Calculated properties

At the HSE level, BeSi4O9 in C2 shows a theoretical least direct gap of 7.79 eV.